Calculated properties

| Crystal | Symmetry | System | Theory | Remark | Result | lab value |
|---|---|---|---|---|---|---|
| Sr$_2$SnTiO$_6$ | P4/mmm | - | DFT (PBE) | - | density 5.582 g/cm³; mean distance to the nearest neighbour 2.154 Å; lattice constant a 5.681 Å; lattice constant c 4.035 Å; mean distance from the Sr site to its 12 nearest neighbours 2.845 Å | - |
| ordered Ge$_{0.75}$Si$_{0.25}$O$_2$ | C2/m | +2% strain along [001], no Poisson relaxation | DFT (PBE) | - | hole mass (harmonic mean over directions) 1.409 m_e; energy relative to the unstrained cell 2.902 meV/atom; uniaxial stress, positive in tension 5.507 GPa | - |
| MnFeNi$_6$ | P4/mmm | under biaxial strain of +0.75% in the (001) plane | MEAM (force field) | - | volume 11 Å³ per atom | - |
| HfZrGe2O8 | I-4 | +0.8% biaxial strain in the (001) plane | DFT (PBE) | - | strain normal to the (001) plane -0.693 % | - |
| Sr$_3$ZrTi$_2$O$_9$ | P4/mmm | - | DFT (PBEsol) | - | density 5.198 g/cm³; mean distance to the nearest neighbour 2.121 Å; lattice constant a 3.995 Å; lattice constant c 11.89 Å; mean distance from the Sr site to its 12 nearest neighbours 2.818 Å | - |
| MoNi | R$\bar{3}$m | - | DFT (r2SCAN) | - | density of states within about 0.2 eV of the Fermi level 1.144 states/eV per atom; mean Fermi velocity 4.452 10⁵ m/s | - |
| InTeI | - | sheet, +3% uniaxial strain along a shortest lattice vector, other dimensions held | SevenNet-l3i5+D3(BJ) (machine-learned potential) | - | energy relative to the unstrained cell 2.750 meV/atom; uniaxial stress, positive in tension 0.577 N/m | - |
| CuAu-I ordered In$_{0.5}$Ga$_{0.5}$As | - | at 1.5 GPa | DFT-LDA | - | volume 24 Å³ per atom | - |
| MnPtSb | F$\bar{4}$3m | - | DFT (PBE) | - | net moment 1.3 μB per atom | saturation moment per atom 1.33 μB (C1_b half-Heusler) |
| ordered Ge$_{0.5}$Si$_{0.5}$O$_2$ | Cmmm | under biaxial strain of -1% in the (100) plane | WC | - | theoretical band gap 2.9 eV | - |
| CoAuAg2 | Pmm2 | on the lattice of IrAuAg2 | DFT-LDA | doubtful | mean Fermi velocity 2.378 10⁵ m/s | - |
| hexagonal germanium oxide | - | ε_[1$\bar{1}$00] = +1.5%, uniaxial | WC | - | energy relative to the unstrained cell 0.384 meV/atom; uniaxial stress, positive in tension 0.603 GPa | - |